First-principles data

According to DFT (r2SCAN), an O atom (neighbours In at 2.12 Å (which has 5 O), In at 2.13 Å (5 O), In at 2.23 Å (6 O), In at 2.62 Å (6 O); 3.22 Å from the defect) at an O vacancy (charge +1; the missing O was bonded to 4 In; nearest metals In at 2.2 Å, In at 2.2 Å, In at 2.3 Å, In at 2.7 Å and In at 3.8 Å) in amorphous In-Ga-Zn oxide (In:Ga:Zn = 4:1:1) (remark: a learned potential made the glass; it may ionize in a larger cell; this form is never the stable one in HSE06) has a net s spin on the atom (in its PAW sphere) of 0.006 electrons and a net p spin on the atom (in its PAW sphere) of 0.033 electrons.

According to LAK on r²SCAN geometries, an In atom (neighbours O at 2.10, 2.11, 2.13 and 2.14 Å; nearest metal In at 3.12 Å; 2.18 Å from the defect) with the most spin in its sphere at an O vacancy (charge +1; the missing O was bonded to 2 In, 1 Ga and 1 Zn; nearest metals Ga at 1.9 Å, Zn at 2.0 Å, In at 2.2 Å, In at 2.3 Å and In at 3.7 Å) in InGaZnO4 (amorphous, quench rate = 270 K/ps) (remark: a learned potential made the glass; it may ionize in a larger cell; this form is never the stable one in HSE06) has a net s spin on the atom (in its PAW sphere) of 0.048 electrons, a net p spin on the atom (in its PAW sphere) of 0.021 electrons and a net d spin on the atom (in its PAW sphere) of 0.004 electrons.

According to HSE06 on r²SCAN geometries, an O atom (neighbours Ga at 1.82 Å (which has 3 O), Ga at 1.93 Å (5 O), Ga at 1.96 Å (6 O); 3.02 Å from the defect) at an O vacancy (charge +1; the missing O was bonded to 2 Ga; nearest metals Ga at 1.8 Å, Ga at 1.9 Å, Ga at 2.6 Å, Ga at 3.6 Å and Ga at 3.6 Å) in amorphous-phase Ga2O3 (remark: a learned potential made the glass; the structure isn't a minimum in HSE06; this form is never the stable one in HSE06) has a net s spin on the atom (in its PAW sphere) of 0.005 electrons and a net p spin on the atom (in its PAW sphere) of 0.099 electrons.

According to HSE06 on r²SCAN geometries, an O atom (neighbours Ga at 1.78 Å (which has 3 O), Zn at 2.00 Å (4 O), In at 2.11 Å (5 O); 2.96 Å from the defect) at an O vacancy (charge +1; the missing O was bonded to 1 In, 1 Ga and 2 Zn; nearest metals Ga at 1.9 Å, Zn at 2.0 Å, Zn at 2.4 Å, In at 2.6 Å and In at 3.4 Å) in amorphous In-Ga-Zn-O (In:Ga:Zn = 3:1:2) (remark: a learned potential made the glass; this form is never the stable one in HSE06) has a net s spin on the atom (in its PAW sphere) of 0.006 electrons and a net p spin on the atom (in its PAW sphere) of 0.074 electrons.

According to HSE06 on r²SCAN geometries, an In atom (neighbours O at 2.09, 2.12, 2.19 and 2.39 Å; nearest metal Zn at 2.77 Å; 1.88 Å from the defect) with the most spin in its sphere at an O vacancy (charge +1; the missing O was bonded to 2 In, 1 Ga and 1 Zn; nearest metals Zn at 1.6 Å, In at 1.9 Å, In at 2.4 Å, Ga at 2.6 Å and Ga at 3.7 Å) in amorphous In-Ga-Zn-O (In:Ga:Zn = 2:3:1) (remark: a learned potential made the glass; it may ionize in a larger cell; this form is never the stable one in HSE06) has a net s spin on the atom (in its PAW sphere) of 0.207 electrons, a net p spin on the atom (in its PAW sphere) of 0.081 electrons and a net d spin on the atom (in its PAW sphere) of 0.004 electrons.

According to HSE06 on r²SCAN geometries, a Ga atom (neighbours O at 1.84, 1.88, 1.89 and 1.98 Å; nearest metal Ga at 2.89 Å; 1.8 Å from the defect) at an O vacancy (charge +1; the missing O was bonded to 3 Ga; nearest metals Ga at 1.8 Å, Ga at 1.9 Å, Ga at 2.5 Å, Zn at 3.1 Å and Ga at 3.4 Å) in amorphous Ga-Zn oxide (Ga:Zn = 5:1) (remark: a learned potential made the glass; this form is never the stable one in HSE06) has a net s spin on the atom (in its PAW sphere) of 0.027 electrons, a net p spin on the atom (in its PAW sphere) of 0.031 electrons and a net d spin on the atom (in its PAW sphere) of 0.011 electrons.

At the DFT (r2SCAN) level, an O atom (neighbours Ga at 1.82 Å (which has 4 O), Ga at 1.90 Å (3 O), Ga at 1.90 Å (4 O); 2.93 Å from the defect) at an O vacancy holding one H (charge 0; as H on metal; the missing O was bonded to 3 Ga; nearest metals Ga at 1.6 Å, Ga at 1.9 Å, Ga at 2.1 Å, Ga at 3.6 Å and Ga at 3.6 Å) in amorphous GaZnO_x (Ga/Zn = 2/1) (remark: a learned potential made the glass; this form is never the stable one in HSE06) shows a net s spin on the atom (in its PAW sphere) of 0.010 electrons and a net p spin on the atom (in its PAW sphere) of 0.076 electrons.

According to LAK on r²SCAN geometries, an O atom (neighbours Ga at 1.82 Å (which has 4 O), Ga at 1.83 Å (4 O), In at 2.20 Å (4 O); 3.16 Å from the defect) at an O vacancy (charge +1; the missing O was bonded to 1 In and 2 Ga; nearest metals In at 2.1 Å, Ga at 2.3 Å, Ga at 2.4 Å, In at 3.1 Å and Ga at 3.5 Å) in amorphous InGaO_x (In/Ga = 1/2) (remark: a learned potential made the glass; this form is never the stable one in HSE06) has a net s spin on the atom (in its PAW sphere) of 0.008 electrons and a net p spin on the atom (in its PAW sphere) of 0.047 electrons.

At the DFT (r2SCAN) level, an O atom (neighbours Ga at 1.89 Å (which has 3 O), Ga at 1.93 Å (5 O), Ga at 1.94 Å (4 O); 3.05 Å from the defect) at an O vacancy (charge +1; the missing O was bonded to 3 Ga; nearest metals Ga at 1.8 Å, Ga at 2.5 Å, Ga at 2.7 Å, In at 3.0 Å and Ga at 3.3 Å) in amorphous In-Ga oxide (In:Ga = 1:1) (remark: a learned potential made the glass; it may ionize in a larger cell; this form is never the stable one in HSE06) shows a net s spin on the atom (in its PAW sphere) of 0.008 electrons and a net p spin on the atom (in its PAW sphere) of 0.034 electrons.

At the HSE06 on r²SCAN geometries level, an In atom (neighbours O at 2.09, 2.10, 2.12, 2.16 and 2.20 Å; nearest metal Zn at 3.01 Å; 4.8 Å from the defect) at an O vacancy (charge +1; the missing O was bonded to 2 Ga and 1 Zn; nearest metals Ga at 1.6 Å, Ga at 1.9 Å, Zn at 2.1 Å, Zn at 3.0 Å and In at 3.2 Å) in amorphous In-Ga-Zn-O (In:Ga:Zn = 2:1:2) (remark: a learned potential made the glass; this form is never the stable one in HSE06) shows a net s spin on the atom (in its PAW sphere) of 0.002 electrons, a net p spin on the atom (in its PAW sphere) of 0.002 electrons and a net d spin on the atom (in its PAW sphere) of 0.001 electrons.

At the LAK on r²SCAN geometries level, a Ga atom (neighbours O at 1.84, 1.88 and 1.88 Å; nearest metal Ga at 2.80 Å; 1.82 Å from the defect) with the most spin in its sphere at an O vacancy (charge +1; the missing O was bonded to 1 In and 2 Ga; nearest metals Ga at 1.8 Å, Ga at 2.0 Å, In at 2.1 Å, Ga at 3.6 Å and Ga at 3.6 Å) in amorphous InGaO_x (In/Ga = 1/5) (remark: a learned potential made the glass; this form is never the stable one in HSE06) shows a net s spin on the atom (in its PAW sphere) of 0.095 electrons, a net p spin on the atom (in its PAW sphere) of 0.096 electrons and a net d spin on the atom (in its PAW sphere) of 0.005 electrons.

At the HSE06 on r²SCAN geometries level, an In atom (neighbours O at 2.11, 2.12, 2.17, 2.17 and 2.21 Å; nearest metal Ga at 3.06 Å; 2.15 Å from the defect) at an O vacancy (charge +1; the missing O was bonded to 1 In and 2 Ga; nearest metals In at 2.1 Å, Ga at 2.2 Å, Ga at 2.4 Å, Ga at 3.2 Å and In at 3.8 Å) in amorphous In-Ga-Zn oxide (In:Ga:Zn = 3:2:1) (remark: a learned potential made the glass; this form is never the stable one in HSE06) shows a net s spin on the atom (in its PAW sphere) of 0.003 electrons, a net p spin on the atom (in its PAW sphere) of 0.003 electrons and a net d spin on the atom (in its PAW sphere) of 0.002 electrons.

According to LAK on r²SCAN geometries, an O atom (neighbours Zn at 1.90 Å (which has 3 O), In at 2.10 Å (4 O), Ga at 2.16 Å (4 O), In at 2.37 Å (6 O); 2.61 Å from the defect) at an O vacancy (charge +1; the missing O was bonded to 1 In, 1 Ga and 1 Zn; nearest metals Ga at 1.8 Å, In at 2.3 Å, Zn at 2.6 Å, Ga at 3.4 Å and Zn at 3.5 Å) in amorphous In-Ga-Zn oxide (In:Ga:Zn = 2:1:1) (remark: a learned potential made the glass; it may ionize in a larger cell; this form is never the stable one in HSE06) has a net s spin on the atom (in its PAW sphere) of 0.013 electrons and a net p spin on the atom (in its PAW sphere) of 0.084 electrons.

According to DFT (r2SCAN), a Zn atom (neighbours O at 1.87, 1.88 and 1.91 Å; nearest metal Zn at 2.89 Å; 2.07 Å from the defect) at an O vacancy (charge +1; the missing O was bonded to 1 Ga and 2 Zn; nearest metals Ga at 1.9 Å, Zn at 2.1 Å, Zn at 2.5 Å, Zn at 3.2 Å and Ga at 3.3 Å) in amorphous In-Ga-Zn-O (In:Ga:Zn = 1:1:2) (remark: a learned potential made the glass; this form is never the stable one in HSE06) has a net s spin on the atom (in its PAW sphere) of 0.006 electrons, a net p spin on the atom (in its PAW sphere) of 0.015 electrons and a net d spin on the atom (in its PAW sphere) of 0.010 electrons.

According to HSE06 on r²SCAN geometries, an H atom (neighbours Zn at 1.62 Å (which has 3 O), Zn at 1.89 Å (4 O); nearest O at 2.65 and 2.88 Å) at an O vacancy holding one H (charge 0; as H on metal; the missing O was bonded to 2 Ga and 2 Zn; nearest metals Zn at 1.8 Å, Zn at 2.2 Å, Ga at 2.7 Å, Ga at 3.1 Å and Ga at 3.4 Å) in amorphous In-Ga-Zn oxide (In:Ga:Zn = 1:3:6) (remark: a learned potential made the glass; this form is never the stable one in HSE06) has a net s spin on the atom (in its PAW sphere) of 0.001 electrons.

At the DFT (r2SCAN) level, a Ga atom (neighbours O at 1.83, 1.84, 1.85 and 1.87 Å; nearest metal Ga at 3.06 Å; 4.98 Å from the defect) at an O vacancy holding one H (charge 0; as H on metal; the missing O was bonded to 2 Ga and 1 Zn; nearest metals Zn at 1.8 Å, Ga at 1.9 Å, Ga at 2.1 Å, Zn at 3.4 Å and Ga at 3.5 Å) in amorphous GaZnO_x (Ga/Zn = 1/1) (remark: a learned potential made the glass; this form is never the stable one in HSE06) shows a net s spin on the atom (in its PAW sphere) of 0.004 electrons, a net p spin on the atom (in its PAW sphere) of 0.003 electrons and a net d spin on the atom (in its PAW sphere) of 0.001 electrons.